{"compound": "RuAl(110) with a terrace F coverage of 1.0 nm⁻²", "system": "etch step *RuF2 + *F → RuF3(g) (the Ru is an adatom, and takes F from the terrace), 1.00 nm² cell", "method": "r2SCAN+rVV10", "remark": "not checked against measurements; a structure isn't fully relaxed; r2SCAN+rVV10's magnetism here may be an artefact; the open-shell product is less sure", "reaction energy to the separated products [eV]": 5.40, "desorption energy of the volatile product [eV]": 4.58, "E_des of the product from its lowest-energy adsorbed state found [eV]": 5.19}
{"compound": "reaction H2* → 2 H* on N(CH3)2-precovered (4.3 nm⁻²), Al/Ni-terminated NiAl(110)", "system": "0.94 nm² cell", "method": "rev-vdW-DF2", "remark": "not checked against measurements", "energy change of the surface reaction, each species adsorbed on its own [eV]": -0.76}
{"compound": "reaction Ir(CH2CH)(C2H4)(acac)* → Ir(CH2CH)(acac)* + C2H4* on Ir(100)", "system": "acac: acetylacetonate", "method": "RPBE//rev-vdW-DF2", "remark": "this method puts whole depositions too far uphill", "energy change of the surface reaction, each species adsorbed on its own [eV]": -0.11}
{"compound": "(0001)-oriented α-quartz (SiO2) with surface fluorine at an areal density of 9.7 atoms/nm²", "system": "etch step (*O)SiF3 + CH3F(g) → *OCH3 + SiF4(g) (CH3F breaking the last Si-O back bond; once the site has reacted with 1 HF), 1.44 nm² cell", "method": "HSE06-D3(BJ)//r2SCAN+rVV10", "remark": "not checked against measurements; other bonds change too", "reaction energy from separated reactants to separated products [eV]": -0.13, "reaction energy before product desorption (relative to isolated reactants) [eV]": -0.31, "desorption energy E_des of the volatile product [eV]": 0.18}
{"compound": "reaction Ni(CH2CHCH)* → Ni* + CH2CHCH* on Ni-terminated δ-Ni2Si(100) (axes b < a < c) precovered with 8.6 SiCl per nm²", "system": "1.05 nm² cell", "method": "r2SCAN+rVV10//rev-vdW-DF2", "remark": "this method puts whole depositions too far uphill; the layer rearranges into a higher form than its reference, and a lower one may exist; the layer rearranges into a lower form than its reference; the surface itself rearranges; the layer has a lower arrangement that the search missed", "energy change of the surface reaction, each species adsorbed on its own [eV]": 1.34}
{"compound": "reaction Mo(N(CH3)2)4* → Mo(N(CH3)2)3* + N(CH3)2* on Mo/Si-terminated tetragonal MoSi2(110)", "method": "optB88-vdW//rev-vdW-DF2", "remark": "this method puts whole depositions too far uphill", "energy change of the surface reaction, each species adsorbed on its own [eV]": -0.62}
{"compound": "the reaction CH3CH2OH* → CH3CHOH* + H* on Mo(110) precovered with 5.3 I per nm²", "system": "1.12 nm² cell", "method": "r2SCAN+rVV10//rev-vdW-DF2", "remark": "not checked against measurements; the layer rearranges into a higher form than its reference, and a lower one may exist", "energy change of the surface reaction, each species adsorbed on its own [eV]": 0.38}
{"compound": "Cl loss from SiH3Cl* to give SiH3* and Cl* on the Si-terminated (10-12) facet of TaSi2 already carrying 7.9 Br adatoms per nm²", "system": "1.53 nm² cell", "method": "rev-vdW-DF2", "remark": "not checked against measurements; the surface itself rearranges; an adsorbed state may be short-lived; the layer rearranges into a lower form than its reference; the layer has a lower arrangement that the search missed; may include a further rebuilding of the surface", "energy change of the surface reaction, each species adsorbed on its own [eV]": 1.16}
{"compound": "reaction Ni(Cp)* + H* → Ni* + CpH* on Ni/Si-terminated NiSi(010) (axes b < a < c)", "method": "optB88-vdW//rev-vdW-DF2", "remark": "this method puts whole depositions too far uphill", "energy change of the surface reaction, each species adsorbed on its own [eV]": -0.32}
{"compound": "(10-10) surface of ruthenium carrying 6.5 Cl per nm² on the terrace", "system": "etch step *RuO3 + *Cl → RuO3Cl(g) (the Ru is an adatom, and takes Cl from the terrace), 0.92 nm² cell", "method": "RPBE//r2SCAN+rVV10", "remark": "not checked against measurements; its electronic state is in doubt; r2SCAN+rVV10's magnetism here may be an artefact", "ΔE_rxn (to adsorbed products) [eV]": -0.31, "reaction energy to the adsorbed product in its lowest form found [eV]": -0.52}
{"compound": "α-AlF3(01-12), six-coordinated site", "system": "ligand transfer F* + TiCl4 → Cl* + TiFCl3, which hands Cl to a top Al atom (originally bonded to 6 F; already with 2 Cl in place of as many F), 1.92 nm² cell", "method": "rev-vdW-DF2//r2SCAN+rVV10", "remark": "not checked against measurements; the ligand ends on another atom", "reaction energy from the separated reactants to the separated products [eV]": 0.15}
{"compound": "bare θ-TaN(0001), Ta-terminated", "system": "etch step O3(g) → O (on 3 Ta) + O2 (near the surface, with no covalent bond to it) (O3 breaking its O-O bond), 0.89 nm² cell", "method": "rev-vdW-DF2//r2SCAN+rVV10", "remark": "not checked against measurements; its electronic state is in doubt; the surface is metastable, as it has a lower form", "reaction energy relative to the separated reactants [eV]": -6.96}
{"compound": "Ge(001)-(2×1):H surface, apart from the reacting sites", "system": "reaction PH2* + H* → PH* + H2(g) (elimination from an adsorbed fragment; the group's H leaves with the other site's H) at the two atoms of one dimer (Ge-PH2 and Ge-H), 2.56 nm² cell", "method": "rev-vdW-DF2//r2SCAN+rVV10", "remark": "not checked against measurements", "energy change of reaction to the separated products at the most favorable site identified [eV]": 0.94}
{"compound": "the reaction HfH(cyclo[CCHCHCHCH])Cl* → HfH(cyclo[CCHCHCHCH])* + Cl* on Hf/N-terminated HfN(100)", "method": "rev-vdW-DF2", "remark": "this method puts whole depositions too far uphill", "energy change of the surface reaction, each species adsorbed on its own [eV]": 0.71}
{"compound": "hydrogenated amorphous silicon carbonitride (a-SiCN:H, 21 at.% H, Si46N32C26H28 cell)", "system": "reaction Si-H + HCl → Si-Cl + H2 of one molecule with one Si-H bond, lowest found in a search over such bonds", "method": "r2SCAN on r2SCAN+rVV10 geometries", "remark": "the same calculation in r2SCAN+rVV10 missed its lab check on reaction energies; the glass is a bond-switching model; this glass's gap and easiest reactions may be those of defects", "ΔEr (free gas + empty glass → reacted glass + free gaseous byproduct, < 0 if favorable) [eV]": -1.00}
{"compound": "organosilicate glass (SiCOH) with CH3/Si = 1/3 (Si30C10O55H30 model)", "system": "reaction Si-O + CH3OH → Si-OCH3 + H-O of one molecule with one Si-O bond, lowest found in a search over such bonds", "method": "rev-vdW-DF2 on r2SCAN+rVV10 geometries", "remark": "the same calculation in r2SCAN+rVV10 missed its lab check on reaction energies; the glass is a bond-switching model", "ΔE_rxn (vs. free molecule + empty glass, negative = favourable) [eV]": -0.77}